Q: What does r2SCAN+rVV10 give for Mg3SnTe4 in P2/c?
A: The vibrational free energy F_vib at T = 50 K is 20 meV atom⁻¹, the vibrational free energy F_vib at T = 100 K is 14 meV atom⁻¹, the vibrational free energy F_vib at T = 200 K is -13 meV atom⁻¹, the vibrational free energy F_vib at T = 298 K is -52 meV atom⁻¹, the vibrational free energy F_vib at T = 600 K is -215 meV atom⁻¹ and the vibrational free energy F_vib at T = 1000 K is -491 meV atom⁻¹.

Q: What does r2SCAN+U give for O'3-NaNiO2 in C2/m?
A: The vibrational free energy F_vib at T = 50 K is 66 meV atom⁻¹, the vibrational free energy F_vib at T = 100 K is 65 meV atom⁻¹, the vibrational free energy F_vib at T = 200 K is 59 meV atom⁻¹, the vibrational free energy F_vib at T = 298 K is 45 meV atom⁻¹, the vibrational free energy F_vib at T = 600 K is -35 meV atom⁻¹ and the vibrational free energy F_vib at T = 1000 K is -196 meV atom⁻¹.

Q: What does r2SCAN+U give for NiRuSbO6 in P-31c?
A: The vibrational free energy F_vib at T = 50 K is 73 meV atom⁻¹, the vibrational free energy F_vib at T = 100 K is 72 meV atom⁻¹, the vibrational free energy F_vib at T = 200 K is 64 meV atom⁻¹, the vibrational free energy F_vib at T = 298 K is 50 meV atom⁻¹, the vibrational free energy F_vib at T = 600 K is -27 meV atom⁻¹ and the vibrational free energy F_vib at T = 1000 K is -185 meV atom⁻¹.

Task: estimate the r2SCAN+U result for Y3Ga3Cr2O12 in Ia-3d.
Answer: vibrational free energy F_vib at T = 50 K 70 meV atom⁻¹, vibrational free energy F_vib at T = 100 K 69 meV atom⁻¹, vibrational free energy F_vib at T = 200 K 62 meV atom⁻¹, vibrational free energy F_vib at T = 298 K 47 meV atom⁻¹, vibrational free energy F_vib at T = 600 K -32 meV atom⁻¹ and vibrational free energy F_vib at T = 1000 K -191 meV atom⁻¹

Q: What does r2SCAN+rVV10 give for Ca2AuBi in Fm-3m?
A: The vibrational free energy F_vib at T = 50 K is 16 meV atom⁻¹, the vibrational free energy F_vib at T = 100 K is 7 meV atom⁻¹, the vibrational free energy F_vib at T = 200 K is -27 meV atom⁻¹, the vibrational free energy F_vib at T = 298 K is -72 meV atom⁻¹, the vibrational free energy F_vib at T = 600 K is -256 meV atom⁻¹ and the vibrational free energy F_vib at T = 1000 K is -559 meV atom⁻¹.

Task: estimate the r2SCAN+rVV10 result for CaCd2Sb2 in P-3m1.
Answer: vibrational free energy F_vib at T = 50 K 18 meV atom⁻¹, vibrational free energy F_vib at T = 100 K 11 meV atom⁻¹, vibrational free energy F_vib at T = 200 K -19 meV atom⁻¹, vibrational free energy F_vib at T = 298 K -60 meV atom⁻¹, vibrational free energy F_vib at T = 600 K -230 meV atom⁻¹ and vibrational free energy F_vib at T = 1000 K -516 meV atom⁻¹

Task: estimate the r²SCAN result for Ca2SF2 in P-3m1.
Answer: vibrational free energy F_vib at T = 50 K 42 meV atom⁻¹, vibrational free energy F_vib at T = 100 K 41 meV atom⁻¹, vibrational free energy F_vib at T = 200 K 29 meV atom⁻¹, vibrational free energy F_vib at T = 298 K 8 meV atom⁻¹, vibrational free energy F_vib at T = 600 K -100 meV atom⁻¹ and vibrational free energy F_vib at T = 1000 K -300 meV atom⁻¹

Q: What does r2SCAN+rVV10 give for La3CuSiSe7 in P63?
A: The vibrational free energy F_vib at T = 50 K is 28 meV atom⁻¹, the vibrational free energy F_vib at T = 100 K is 23 meV atom⁻¹, the vibrational free energy F_vib at T = 200 K is 0.0 meV atom⁻¹, the vibrational free energy F_vib at T = 298 K is -33 meV atom⁻¹, the vibrational free energy F_vib at T = 600 K is -179 meV atom⁻¹ and the vibrational free energy F_vib at T = 1000 K is -432 meV atom⁻¹.

Task: estimate the r²SCAN result for Mn6FeCo in P4/mmm.
Answer: vibrational free energy F_vib at T = 50 K 37 meV atom⁻¹, vibrational free energy F_vib at T = 100 K 35 meV atom⁻¹, vibrational free energy F_vib at T = 200 K 21 meV atom⁻¹, vibrational free energy F_vib at T = 298 K -4 meV atom⁻¹, vibrational free energy F_vib at T = 600 K -121 meV atom⁻¹ and vibrational free energy F_vib at T = 1000 K -335 meV atom⁻¹

Q: What does r2SCAN+rVV10 give for AgInSeS in Cc?
A: The vibrational free energy F_vib at T = 50 K is 26 meV atom⁻¹, the vibrational free energy F_vib at T = 100 K is 19 meV atom⁻¹, the vibrational free energy F_vib at T = 200 K is -8 meV atom⁻¹, the vibrational free energy F_vib at T = 298 K is -45 meV atom⁻¹, the vibrational free energy F_vib at T = 600 K is -204 meV atom⁻¹ and the vibrational free energy F_vib at T = 1000 K is -472 meV atom⁻¹.

Task: estimate the r²SCAN result for BaO2 in C2/c.
Answer: vibrational free energy F_vib at T = 50 K 47 meV atom⁻¹, vibrational free energy F_vib at T = 100 K 43 meV atom⁻¹, vibrational free energy F_vib at T = 200 K 26 meV atom⁻¹, vibrational free energy F_vib at T = 298 K -1 meV atom⁻¹, vibrational free energy F_vib at T = 600 K -123 meV atom⁻¹ and vibrational free energy F_vib at T = 1000 K -342 meV atom⁻¹

Task: estimate the r2SCAN+U result for MgIn2VO6 in P1.
Answer: vibrational free energy F_vib at T = 50 K 67 meV atom⁻¹, vibrational free energy F_vib at T = 100 K 65 meV atom⁻¹, vibrational free energy F_vib at T = 200 K 58 meV atom⁻¹, vibrational free energy F_vib at T = 298 K 42 meV atom⁻¹, vibrational free energy F_vib at T = 600 K -40 meV atom⁻¹ and vibrational free energy F_vib at T = 1000 K -205 meV atom⁻¹

Q: What does r2SCAN+rVV10 give for BaY2Te4 in Cmcm?
A: The vibrational free energy F_vib at T = 50 K is 17 meV atom⁻¹, the vibrational free energy F_vib at T = 100 K is 10 meV atom⁻¹, the vibrational free energy F_vib at T = 200 K is -20 meV atom⁻¹, the vibrational free energy F_vib at T = 298 K is -62 meV atom⁻¹, the vibrational free energy F_vib at T = 600 K is -235 meV atom⁻¹ and the vibrational free energy F_vib at T = 1000 K is -524 meV atom⁻¹.

Task: estimate the r²SCAN result for LaAs2P3 in P21/m.
Answer: vibrational free energy F_vib at T = 50 K 39 meV atom⁻¹, vibrational free energy F_vib at T = 100 K 35 meV atom⁻¹, vibrational free energy F_vib at T = 200 K 17 meV atom⁻¹, vibrational free energy F_vib at T = 298 K -11 meV atom⁻¹, vibrational free energy F_vib at T = 600 K -137 meV atom⁻¹ and vibrational free energy F_vib at T = 1000 K -363 meV atom⁻¹

Task: estimate the r²SCAN result for IrGe4 in P3121.
Answer: vibrational free energy F_vib at T = 50 K 29 meV atom⁻¹, vibrational free energy F_vib at T = 100 K 26 meV atom⁻¹, vibrational free energy F_vib at T = 200 K 7 meV atom⁻¹, vibrational free energy F_vib at T = 298 K -23 meV atom⁻¹, vibrational free energy F_vib at T = 600 K -159 meV atom⁻¹ and vibrational free energy F_vib at T = 1000 K -398 meV atom⁻¹

Task: estimate the r²SCAN result for CoNb4S8 in P63/mmc.
Answer: vibrational free energy F_vib at T = 50 K 48 meV atom⁻¹, vibrational free energy F_vib at T = 100 K 46 meV atom⁻¹, vibrational free energy F_vib at T = 200 K 35 meV atom⁻¹, vibrational free energy F_vib at T = 298 K 15 meV atom⁻¹, vibrational free energy F_vib at T = 600 K -86 meV atom⁻¹ and vibrational free energy F_vib at T = 1000 K -279 meV atom⁻¹

Task: estimate the r²SCAN result for BiAlTeO6 in P312.
Answer: vibrational free energy F_vib at T = 50 K 73 meV atom⁻¹, vibrational free energy F_vib at T = 100 K 72 meV atom⁻¹, vibrational free energy F_vib at T = 200 K 63 meV atom⁻¹, vibrational free energy F_vib at T = 298 K 48 meV atom⁻¹, vibrational free energy F_vib at T = 600 K -33 meV atom⁻¹ and vibrational free energy F_vib at T = 1000 K -195 meV atom⁻¹

Q: What does r2SCAN+rVV10 give for FeOCl-type TiNBr?
A: The vibrational free energy F_vib at T = 50 K is 57 meV atom⁻¹, the vibrational free energy F_vib at T = 100 K is 55 meV atom⁻¹, the vibrational free energy F_vib at T = 200 K is 42 meV atom⁻¹, the vibrational free energy F_vib at T = 298 K is 20 meV atom⁻¹, the vibrational free energy F_vib at T = 600 K is -83 meV atom⁻¹ and the vibrational free energy F_vib at T = 1000 K is -275 meV atom⁻¹.

Q: What does r²SCAN give for YbAl2S4 in Cccm?
A: The vibrational free energy F_vib at T = 50 K is 46 meV atom⁻¹, the vibrational free energy F_vib at T = 100 K is 42 meV atom⁻¹, the vibrational free energy F_vib at T = 200 K is 27 meV atom⁻¹, the vibrational free energy F_vib at T = 298 K is 3 meV atom⁻¹, the vibrational free energy F_vib at T = 600 K is -112 meV atom⁻¹ and the vibrational free energy F_vib at T = 1000 K is -322 meV atom⁻¹.

Task: estimate the r²SCAN result for Ba3LaRhO6 in R-3c.
Answer: vibrational free energy F_vib at T = 50 K 46 meV atom⁻¹, vibrational free energy F_vib at T = 100 K 43 meV atom⁻¹, vibrational free energy F_vib at T = 200 K 29 meV atom⁻¹, vibrational free energy F_vib at T = 298 K 6 meV atom⁻¹, vibrational free energy F_vib at T = 600 K -106 meV atom⁻¹ and vibrational free energy F_vib at T = 1000 K -312 meV atom⁻¹

Q: What does r2SCAN+rVV10 give for RbSb2F7 in P21/c?
A: The vibrational free energy F_vib at T = 50 K is 41 meV atom⁻¹, the vibrational free energy F_vib at T = 100 K is 37 meV atom⁻¹, the vibrational free energy F_vib at T = 200 K is 19 meV atom⁻¹, the vibrational free energy F_vib at T = 298 K is -9 meV atom⁻¹, the vibrational free energy F_vib at T = 600 K is -135 meV atom⁻¹ and the vibrational free energy F_vib at T = 1000 K is -360 meV atom⁻¹.

Task: estimate the r²SCAN result for AuIrS2 in P63/mmc.
Answer: vibrational free energy F_vib at T = 50 K 44 meV atom⁻¹, vibrational free energy F_vib at T = 100 K 40 meV atom⁻¹, vibrational free energy F_vib at T = 200 K 24 meV atom⁻¹, vibrational free energy F_vib at T = 298 K -2 meV atom⁻¹, vibrational free energy F_vib at T = 600 K -121 meV atom⁻¹ and vibrational free energy F_vib at T = 1000 K -337 meV atom⁻¹

Task: estimate the r²SCAN result for SrO3 in Aea2.
Answer: vibrational free energy F_vib at T = 50 K 61 meV atom⁻¹, vibrational free energy F_vib at T = 100 K 58 meV atom⁻¹, vibrational free energy F_vib at T = 200 K 45 meV atom⁻¹, vibrational free energy F_vib at T = 298 K 24 meV atom⁻¹, vibrational free energy F_vib at T = 600 K -78 meV atom⁻¹ and vibrational free energy F_vib at T = 1000 K -269 meV atom⁻¹

Task: estimate the r2SCAN+rVV10 result for Ba2CaIn2As4 in C2/m.
Answer: vibrational free energy F_vib at T = 50 K 21 meV atom⁻¹, vibrational free energy F_vib at T = 100 K 15 meV atom⁻¹, vibrational free energy F_vib at T = 200 K -11 meV atom⁻¹, vibrational free energy F_vib at T = 298 K -49 meV atom⁻¹, vibrational free energy F_vib at T = 600 K -209 meV atom⁻¹ and vibrational free energy F_vib at T = 1000 K -481 meV atom⁻¹

Task: estimate the r2SCAN+rVV10 result for Zr2SeS3 in Pmn21.
Answer: vibrational free energy F_vib at T = 50 K 37 meV atom⁻¹, vibrational free energy F_vib at T = 100 K 34 meV atom⁻¹, vibrational free energy F_vib at T = 200 K 17 meV atom⁻¹, vibrational free energy F_vib at T = 298 K -9 meV atom⁻¹, vibrational free energy F_vib at T = 600 K -132 meV atom⁻¹ and vibrational free energy F_vib at T = 1000 K -354 meV atom⁻¹

Task: estimate the r²SCAN result for PuH2CP2O6 in C2/m.
Answer: vibrational free energy F_vib at T = 50 K 128 meV atom⁻¹, vibrational free energy F_vib at T = 100 K 127 meV atom⁻¹, vibrational free energy F_vib at T = 200 K 120 meV atom⁻¹, vibrational free energy F_vib at T = 298 K 108 meV atom⁻¹, vibrational free energy F_vib at T = 600 K 43 meV atom⁻¹ and vibrational free energy F_vib at T = 1000 K -91 meV atom⁻¹

Q: What does r2SCAN+U give for double perovskite La2NiPtO6?
A: The vibrational free energy F_vib at T = 50 K is 57 meV atom⁻¹, the vibrational free energy F_vib at T = 100 K is 55 meV atom⁻¹, the vibrational free energy F_vib at T = 200 K is 44 meV atom⁻¹, the vibrational free energy F_vib at T = 298 K is 25 meV atom⁻¹, the vibrational free energy F_vib at T = 600 K is -71 meV atom⁻¹ and the vibrational free energy F_vib at T = 1000 K is -256 meV atom⁻¹.

Q: What does r²SCAN give for Sr2ScAlO5 in Ima2?
A: The vibrational free energy F_vib at T = 50 K is 63 meV atom⁻¹, the vibrational free energy F_vib at T = 100 K is 61 meV atom⁻¹, the vibrational free energy F_vib at T = 200 K is 51 meV atom⁻¹, the vibrational free energy F_vib at T = 298 K is 33 meV atom⁻¹, the vibrational free energy F_vib at T = 600 K is -59 meV atom⁻¹ and the vibrational free energy F_vib at T = 1000 K is -237 meV atom⁻¹.

Q: What does r²SCAN give for BaHgO2 in R-3m?
A: The vibrational free energy F_vib at T = 50 K is 40 meV atom⁻¹, the vibrational free energy F_vib at T = 100 K is 34 meV atom⁻¹, the vibrational free energy F_vib at T = 200 K is 12 meV atom⁻¹, the vibrational free energy F_vib at T = 298 K is -19 meV atom⁻¹, the vibrational free energy F_vib at T = 600 K is -157 meV atom⁻¹ and the vibrational free energy F_vib at T = 1000 K is -397 meV atom⁻¹.

Task: estimate the r²SCAN result for CaAgAs in P-62m.
Answer: vibrational free energy F_vib at T = 50 K 24 meV atom⁻¹, vibrational free energy F_vib at T = 100 K 19 meV atom⁻¹, vibrational free energy F_vib at T = 200 K -5 meV atom⁻¹, vibrational free energy F_vib at T = 298 K -40 meV atom⁻¹, vibrational free energy F_vib at T = 600 K -190 meV atom⁻¹ and vibrational free energy F_vib at T = 1000 K -450 meV atom⁻¹

Task: estimate the r²SCAN result for HoNi4P2 in P42/mnm.
Answer: vibrational free energy F_vib at T = 50 K 40 meV atom⁻¹, vibrational free energy F_vib at T = 100 K 37 meV atom⁻¹, vibrational free energy F_vib at T = 200 K 23 meV atom⁻¹, vibrational free energy F_vib at T = 298 K -1 meV atom⁻¹, vibrational free energy F_vib at T = 600 K -116 meV atom⁻¹ and vibrational free energy F_vib at T = 1000 K -327 meV atom⁻¹

Task: estimate the r2SCAN+U result for SrCoP2O7 in P21/c.
Answer: vibrational free energy F_vib at T = 50 K 88 meV atom⁻¹, vibrational free energy F_vib at T = 100 K 87 meV atom⁻¹, vibrational free energy F_vib at T = 200 K 78 meV atom⁻¹, vibrational free energy F_vib at T = 298 K 63 meV atom⁻¹, vibrational free energy F_vib at T = 600 K -15 meV atom⁻¹ and vibrational free energy F_vib at T = 1000 K -169 meV atom⁻¹